Calculated properties

[r²SCAN+rVV10] bare (0001) face of ruthenium, reaction Hf(NMe2)4 → C8H23HfN4* + H* (by C-H scission; Hf(NMe2)4 = tetrakis(dimethylamido)hafnium) at a full inhibitor layer of iodoethane (bound by EtI → C2H4* + I* + ½ H2; 2.5 per nm²), less one molecule per cell,, 1.57 nm² cell (remark: the inhibitors move aside, over an unknown barrier): Bader charge of the reacting Ru atom at the transition state = 0.07 e, Bader charge of the reacting C atom at the transition state = 0.31 e, Bader charge of the reacting H atom at the transition state = -0.10 e